DFT results

Task: estimate the r2SCAN shifted to the HSE06 gap result for orthorhombic ZnWO₃F₂ (Cmcm).
Answer: absorption threshold for vertical transitions at α = 1 μm⁻¹ 5.27 eV, calculated onset energy in excess of the band gap Eg 0.20 eV, absorption threshold for vertical transitions at α = 10 μm⁻¹ 5.83 eV, direct optical absorption coefficient α at λ = 589 nm 0.00 per μm and η_max of an ideal 0.5 μm thick solar cell (direct transitions only) 0.0 %

Task: estimate the r2SCAN+rVV10 shifted to the HSE06 gap result for CsSrDyBr6 (P-31c) (remark: 4f levels left out).
Answer: absorption threshold for vertical transitions at α = 1 μm⁻¹ 6.03 eV, calculated onset energy in excess of the band gap Eg 0.02 eV, absorption threshold for vertical transitions at α = 10 μm⁻¹ 6.09 eV, direct optical absorption coefficient α at λ = 589 nm 0.00 per μm and η_max of an ideal 0.5 μm thick solar cell (direct transitions only) 0.0 %

Q: What does r2SCAN shifted to the HSE06 gap+SOC give for monoclinic SrPb₂CdCl₈ (P2/m)?
A: The absorption threshold for vertical transitions at α = 1 μm⁻¹ is 4.02 eV, the calculated onset energy in excess of the band gap Eg is 0.25 eV, the absorption threshold for vertical transitions at α = 10 μm⁻¹ is 4.28 eV, the direct optical absorption coefficient α at λ = 589 nm is 0.00 per μm and the η_max of an ideal 0.5 μm thick solar cell (direct transitions only) is 0.0 %.

Task: estimate the r2SCAN+U shifted to the HSE06 gap result for BaNiF5 (P212121).
Answer: absorption threshold for vertical transitions at α = 1 μm⁻¹ 3.27 eV, calculated onset energy in excess of the band gap Eg 0.08 eV, absorption threshold for vertical transitions at α = 10 μm⁻¹ 3.40 eV, direct optical absorption coefficient α at λ = 589 nm 0.00 per μm and η_max of an ideal 0.5 μm thick solar cell (direct transitions only) 2.4 %

Task: estimate the r2SCAN shifted to the HSE06 gap+SOC result for KBiCdBr6 (P-31c).
Answer: absorption threshold for vertical transitions at α = 1 μm⁻¹ 3.40 eV, calculated onset energy in excess of the band gap Eg 0.05 eV, absorption threshold for vertical transitions at α = 10 μm⁻¹ 3.40 eV, direct optical absorption coefficient α at λ = 589 nm 0.00 per μm and η_max of an ideal 0.5 μm thick solar cell (direct transitions only) 1.7 %

Q: What does r2SCAN shifted to the HSE06 gap give for orthorhombic CaMgO₂ (Pmmn)?
A: The absorption threshold for vertical transitions at α = 1 μm⁻¹ is 6.04 eV, the calculated onset energy in excess of the band gap Eg is 0.09 eV, the absorption threshold for vertical transitions at α = 10 μm⁻¹ is 6.54 eV, the direct optical absorption coefficient α at λ = 589 nm is 0.00 per μm and the η_max of an ideal 0.5 μm thick solar cell (direct transitions only) is 0.0 %.

Task: estimate the r2SCAN+U shifted to the HSE06 gap result for hausmannite (Mn₃O₄).
Answer: absorption threshold for vertical transitions at α = 1 μm⁻¹ 2.80 eV, calculated onset energy in excess of the band gap Eg 0.04 eV, absorption threshold for vertical transitions at α = 10 μm⁻¹ 3.39 eV, direct optical absorption coefficient α at λ = 589 nm 0.00 per μm and η_max of an ideal 0.5 μm thick solar cell (direct transitions only) 6.8 %

Q: What does r2SCAN+rVV10 shifted to the HSE06 gap give for monoclinic C₆H₁₀EuN₃O₁₁P₂ (C2/c)?
A: The absorption threshold for vertical transitions at α = 1 μm⁻¹ is 2.99 eV, the calculated onset energy in excess of the band gap Eg is 0.00 eV, the absorption threshold for vertical transitions at α = 10 μm⁻¹ is 3.01 eV, the direct optical absorption coefficient α at λ = 589 nm is 0.00 per μm and the η_max of an ideal 0.5 μm thick solar cell (direct transitions only) is 3.7 %.

Task: estimate the r2SCAN+rVV10 shifted to the HSE06 gap result for Si2SeS3 (Cm).
Answer: absorption threshold for vertical transitions at α = 1 μm⁻¹ 4.18 eV, calculated onset energy in excess of the band gap Eg 0.69 eV, absorption threshold for vertical transitions at α = 10 μm⁻¹ 4.88 eV, direct optical absorption coefficient α at λ = 589 nm 0.00 per μm and η_max of an ideal 0.5 μm thick solar cell (direct transitions only) 0.0 %

Q: What does r2SCAN shifted to the HSE06 gap give for RbKCdF4 (I4mm)?
A: The absorption threshold for vertical transitions at α = 1 μm⁻¹ is 7.08 eV, the calculated onset energy in excess of the band gap Eg is 1.21 eV, the absorption threshold for vertical transitions at α = 10 μm⁻¹ is 7.56 eV, the direct optical absorption coefficient α at λ = 589 nm is 0.00 per μm and the η_max of an ideal 0.5 μm thick solar cell (direct transitions only) is 0.0 %.

Q: What does r2SCAN shifted to the HSE06 gap give for rhombohedral La₂H₄Se (R-3m)?
A: The absorption threshold for vertical transitions at α = 1 μm⁻¹ is 3.28 eV, the calculated onset energy in excess of the band gap Eg is 0.41 eV, the absorption threshold for vertical transitions at α = 10 μm⁻¹ is 3.80 eV, the direct optical absorption coefficient α at λ = 589 nm is 0.00 per μm and the η_max of an ideal 0.5 μm thick solar cell (direct transitions only) is 2.7 %.

Q: What does r2SCAN+rVV10 shifted to the HSE06 gap give for Tl2InPuCl8 (P2/m)?
A: The absorption threshold for vertical transitions at α = 1 μm⁻¹ is 4.61 eV, the calculated onset energy in excess of the band gap Eg is 1.50 eV, the absorption threshold for vertical transitions at α = 10 μm⁻¹ is 5.68 eV, the direct optical absorption coefficient α at λ = 589 nm is 0.00 per μm and the η_max of an ideal 0.5 μm thick solar cell (direct transitions only) is 0.1 %.

Task: estimate the r2SCAN+U shifted to the HSE06 gap result for monoclinic YbMnF₇ (P2₁).
Answer: absorption threshold for vertical transitions at α = 1 μm⁻¹ 4.76 eV, calculated onset energy in excess of the band gap Eg 0.05 eV, absorption threshold for vertical transitions at α = 10 μm⁻¹ 6.16 eV, direct optical absorption coefficient α at λ = 589 nm 0.00 per μm and η_max of an ideal 0.5 μm thick solar cell (direct transitions only) 0.0 %

Task: estimate the r2SCAN+rVV10 shifted to the HSE06 gap result for monoclinic KAuS₃ (C2/c).
Answer: absorption threshold for vertical transitions at α = 1 μm⁻¹ 2.90 eV, calculated onset energy in excess of the band gap Eg 0.17 eV, absorption threshold for vertical transitions at α = 10 μm⁻¹ 3.18 eV, direct optical absorption coefficient α at λ = 589 nm 0.00 per μm and η_max of an ideal 0.5 μm thick solar cell (direct transitions only) 5.5 %

Task: estimate the r2SCAN+rVV10 shifted to the HSE06 gap result for CsK2LiBr4 (Cmcm).
Answer: absorption threshold for vertical transitions at α = 1 μm⁻¹ 5.66 eV, calculated onset energy in excess of the band gap Eg 0.07 eV, absorption threshold for vertical transitions at α = 10 μm⁻¹ 6.45 eV, direct optical absorption coefficient α at λ = 589 nm 0.00 per μm and η_max of an ideal 0.5 μm thick solar cell (direct transitions only) 0.0 %

Task: estimate the r2SCAN shifted to the HSE06 gap result for ilmenite-type MgSnO3 (R-3).
Answer: absorption threshold for vertical transitions at α = 1 μm⁻¹ 4.74 eV, calculated onset energy in excess of the band gap Eg 0.22 eV, absorption threshold for vertical transitions at α = 10 μm⁻¹ 5.31 eV, direct optical absorption coefficient α at λ = 589 nm 0.00 per μm and η_max of an ideal 0.5 μm thick solar cell (direct transitions only) 0.0 %

Task: estimate the r2SCAN shifted to the HSE06 gap result for CsPF6 (R-3).
Answer: absorption threshold for vertical transitions at α = 1 μm⁻¹ 10.79 eV, calculated onset energy in excess of the band gap Eg 0.80 eV, absorption threshold for vertical transitions at α = 10 μm⁻¹ 11.29 eV, direct optical absorption coefficient α at λ = 589 nm 0.00 per μm and η_max of an ideal 0.5 μm thick solar cell (direct transitions only) 0.0 %

Q: What does r2SCAN+U+rVV10 shifted to the HSE06 gap give for monoclinic C₂H₆FeO₆ (P2₁/c)?
A: The absorption threshold for vertical transitions at α = 1 μm⁻¹ is 4.04 eV, the calculated onset energy in excess of the band gap Eg is 0.44 eV, the absorption threshold for vertical transitions at α = 10 μm⁻¹ is 6.50 eV, the direct optical absorption coefficient α at λ = 589 nm is 0.00 per μm and the η_max of an ideal 0.5 μm thick solar cell (direct transitions only) is 0.1 %.

Task: estimate the r2SCAN+rVV10 shifted to the HSE06 gap result for triclinic C₁₈H₁₄Cl₂N₂O₂ (P-1).
Answer: absorption threshold for vertical transitions at α = 1 μm⁻¹ 4.23 eV, calculated onset energy in excess of the band gap Eg 0.03 eV, absorption threshold for vertical transitions at α = 10 μm⁻¹ 4.52 eV, direct optical absorption coefficient α at λ = 589 nm 0.00 per μm and η_max of an ideal 0.5 μm thick solar cell (direct transitions only) 0.0 %

Task: estimate the r2SCAN+U shifted to the HSE06 gap result for monoclinic HfV₂F₈ (C2/m).
Answer: absorption threshold for vertical transitions at α = 1 μm⁻¹ 4.14 eV, calculated onset energy in excess of the band gap Eg 0.45 eV, absorption threshold for vertical transitions at α = 10 μm⁻¹ 4.24 eV, direct optical absorption coefficient α at λ = 589 nm 0.00 per μm and η_max of an ideal 0.5 μm thick solar cell (direct transitions only) 0.0 %

Task: estimate the r2SCAN shifted to the HSE06 gap result for rhombohedral NaIn(CO₃)₂ (R-3).
Answer: absorption threshold for vertical transitions at α = 1 μm⁻¹ 6.38 eV, calculated onset energy in excess of the band gap Eg 0.92 eV, absorption threshold for vertical transitions at α = 10 μm⁻¹ 6.66 eV, direct optical absorption coefficient α at λ = 589 nm 0.00 per μm and η_max of an ideal 0.5 μm thick solar cell (direct transitions only) 0.0 %

Task: estimate the r2SCAN shifted to the HSE06 gap+SOC result for Bi2ScRhO6 (P21/c).
Answer: absorption threshold for vertical transitions at α = 1 μm⁻¹ 2.97 eV, calculated onset energy in excess of the band gap Eg 0.40 eV, absorption threshold for vertical transitions at α = 10 μm⁻¹ 3.14 eV, direct optical absorption coefficient α at λ = 589 nm 0.00 per μm and η_max of an ideal 0.5 μm thick solar cell (direct transitions only) 4.3 %

Q: What does r2SCAN+rVV10 shifted to the HSE06 gap give for triclinic C₁₆H₁₂FNO₃ (P-1)?
A: The absorption threshold for vertical transitions at α = 1 μm⁻¹ is 3.53 eV, the calculated onset energy in excess of the band gap Eg is 0.11 eV, the absorption threshold for vertical transitions at α = 10 μm⁻¹ is 4.32 eV, the direct optical absorption coefficient α at λ = 589 nm is 0.00 per μm and the η_max of an ideal 0.5 μm thick solar cell (direct transitions only) is 0.6 %.

Task: estimate the r2SCAN shifted to the HSE06 gap result for tetragonal Cs₂SrMgF₆ (P4/mmm).
Answer: absorption threshold for vertical transitions at α = 1 μm⁻¹ 8.68 eV, calculated onset energy in excess of the band gap Eg 0.08 eV, absorption threshold for vertical transitions at α = 10 μm⁻¹ 9.40 eV, direct optical absorption coefficient α at λ = 589 nm 0.00 per μm and η_max of an ideal 0.5 μm thick solar cell (direct transitions only) 0.0 %